First-principles data

Within r2SCAN with HSE06 band edges, selenium-site fluorine (FSe) in Mg2S2SeZn in Cmc21 (growth conditions giving the lowest defect formation energy) is found to have an E_form (EF at midgap) of 1.06 eV. Within DFT (r2SCAN), a neutral Al vacancy in Ca2AlF7 in Pnma (Al-rich) is found to have a formation energy before relaxation of 19.46 eV and a change in net magnetic moment of 1 μ_B. Antimony-site carbon (CSb) in Hf2Pt4Sb4Zr in I-42m (4e (0, 0, 0.27)) was studied in r2SCAN with HSE06 band edges, where its PL band width W(300 K) for electron capture by the 0 state equals 0.29 eV. The gallium self-interstitial (Ga(i)) in alpha-gallium phosphate was studied in hybrid DFT (HSE06), where its (3+/+) CTL above the VBM equals 2.54 eV and its (3+/+) CTL below the CBM equals 4.14 eV. Within DFT (r2SCAN), a self-trapped electron in Ag2ZnSnS4 in I-4 (remark: no self-trapped carrier was found) is found to have a trapping energy E_trap of 0.00 eV. Ba2NiO4 in I4/mmm was studied in r2SCAN+U, where its ΔEf equals -2.08 eV atom⁻¹. V in dilute solid solution in Pd8Te in I4/mmm was studied in DFT (r2SCAN) (remark: it replaces Te; with a chemical potential of -1.25 eV for the replaced atom), where its dissolution energy from the elemental solute equals -1.46 eV. Sc on Zr's site in Sc3In3ZrSe8 in R-3m was studied in hybrid DFT (HSE06), where its (0/-) CTL above the VBM equals 0.00 eV and its (0/-) CTL below the CBM equals 0.29 eV. Within DFT (r2SCAN), the (10-11) surface of Sc2ZrO in P63/mmc (ending in Zr over Sc and O) is found to have a WF of 3.45 eV. An oxygen monovacancy (VO) in triclinic silver dimolybdate (Wyckoff site 2i, x = 0.17, y = 0.05, z = 0.67) was studied in DD-RSH-CAM (remark: further charges may be stable), where its (2+/+) CTL above the VBM equals 2.22 eV, its (2+/+) CTL below the CBM equals 1.85 eV, its (+/0) CTL above the VBM equals 3.31 eV and its (+/0) CTL below the CBM equals 0.76 eV. A random alloy of ScSb0.233As0.767 in Fm-3m was studied in r2SCAN+rVV10, where its mean nearest-neighbor Sc–Sb bond distance equals 2.86 Å and its mean nearest-neighbor Sc–As bond distance equals 2.75 Å. Oxygen-site sulfur adjacent to oxygen-site sulfur (SO–SO) in monoclinic gallium oxide was studied in hybrid DFT (HSE06) (remark: S_O–S_O(+4) may not be converged; the host may rearrange around S_O–S_O(+4)), where its net spin magnetic moment ms at defect charge +4 equals 0 μ_B.